Calculated properties

When Li4HfS4 (I-42m) is calculated with LDA, the formation energy per atom is -1.42 eV atom⁻¹.